Simulation summary

With r²SCAN, we obtain for the (101̄4) surface plane of hexagonal Ca1 Mo1 N4 Ti2 (P6₃/mmc) a surface energy γ of 1.12 J m⁻².
Calculations on cubic Lu2 Se4 Zn1 (Fd3̄m) with r²SCAN yield a shear modulus G of 28 GPa and an E-modulus of 74 GPa.
With RPBE, we obtain for the (011) surface plane of monoclinic As2 Co4 Ga1 Ge1 (Pm) a ΔE_H (RPBE) of -0.33 eV.
With r2SCAN+rVV10, we obtain for monoclinic Hf1 S3 (P2₁/m) (no spin) a volumetric mass density of 5.58 g/cm³ and an atomization energy per atom of 5.37 eV per atom. Experimentally, Hf1 S3 (P21/m) has a density of 5.7 g/cm³.
With r²SCAN, we obtain for hexagonal Fe3 Ga1 Te2 (P6₃/mmc) an E_form of -0.10 eV per atom.
With HSE06+D3, we obtain for rhombohedral Al2 Mg1 S2 Se2 (R3̄m) a calculated lowest direct bandgap of 3.51 eV, a calculated band gap with SOC of 3.23 eV, a volumetric mass density of 3.32 g/cm³ and a signed distance to the hull of all other phases (positive above) of 26 meV atom⁻¹.
Calculations on orthorhombic Ca1 Ir1 Sn2 (Immm) with rev-vdW-DF2 yield an E_form of -0.52 eV per atom.
With r2SCAN+rVV10, we obtain for tetragonal As1 Li1 O6 Te1 (P4₂nm) an average volume per atom of 9.7 Å^3/atom.
With G0W0 from r2SCAN, we obtain for RbK2NaMg6Sn2O12 (C2/m) a calculated G0W0 band gap of 5.92 eV.
Calculations on rhombohedral Ge1 In1 Se1 (R3̄m) with r2SCAN+rVV10 yield a volumetric mass density of 5.42 g/cm³, a signed distance to the hull of all other phases (positive above) of 6 meV atom⁻¹ and an atomization energy per atom of 3.56 eV per atom.
Calculations on triclinic Cu16 Ge7 Pb1 S32 Si1 Zn7 (P1) with r2SCANh yield an E_form of -0.57 eV per atom.
Calculations on BaIr4Sb12 (Im-3) with r²SCAN yield an E_form of -0.45 eV per atom.
Calculations on rhombohedral C2 Te1 Zr3 (R3̄m) with r²SCAN yield an E_form of -0.89 eV per atom.
Calculations on orthorhombic Co1 Rb3 Se3 (Cmce) with r2SCAN+rVV10 yield an average volume per atom of 33.5 Å^3/atom.
Calculations on cubic Fe1 Rh1 Sn1 (F4̄3m) with r²SCAN yield a volumetric mass density of 8.44 g/cm³, a signed distance to the hull of all other phases (positive above) of 178 meV atom⁻¹, an atomization energy per atom of 4.60 eV per atom and a DOS at the Fermi level of 0.30 per eV per atom.
Calculations on tetragonal As7 Mo2 Os1 (I4/mmm) with r2SCAN+rVV10 yield an average volume per atom of 17.0 Å^3/atom.
Calculations on the (111) surface plane of cubic Co1 Ni3 Si8 (Pm3̄m) with r²SCAN yield an E_ad (intact H₂O, r2SCAN) of -0.27 eV.
Calculations on tetragonal As1 P1 Sc2 (P4/nmm) with r²SCAN yield a volumetric mass density of 4.13 g/cm³, an atomization energy per atom of 5.21 eV per atom and a DOS at the Fermi level of 0.115 per eV per atom.
With r2SCAN+U, we obtain for monoclinic O7 Si2 Ti2 (C2/m) a volumetric mass density of 3.60 g/cm³ and a signed distance to the hull of all other phases (positive above) of 3 meV atom⁻¹.
With r2SCAN+rVV10, we obtain for tetragonal In4 Sb3 Se1 (I4̄2m) a volumetric mass density of 5.44 g/cm³, a signed distance to the hull of all other phases (positive above) of 103 meV atom⁻¹, an atomization energy per atom of 2.92 eV per atom and a DOS at the Fermi level of 0.26 per eV per atom.
With r²SCAN, we obtain for the (100) surface plane of monoclinic Co2 Sc1 Si2 Zr1 (P2₁/m) a WF of 2.74 eV.
Calculations on tetragonal Ag2 Cd1 Ge1 O4 (I4̄2m) with r²SCAN yield a volumetric mass density of 6.44 g/cm³, a signed distance to the hull of all other phases (positive above) of 64 meV atom⁻¹ and an atomization energy per atom of 3.78 eV per atom.
With r2SCAN+rVV10, we obtain for orthorhombic As1 Be1 Ga1 Te1 (Pmn2₁) a K_0 of 67 GPa.
With r2SCAN+rVV10, we obtain for monoclinic As11 Nd11 Se10 (C2/m) a volumetric mass density of 6.78 g/cm³, a signed distance to the hull of all other phases (positive above) of 24 meV atom⁻¹ and a DOS at the Fermi level of 0.05 per eV per atom.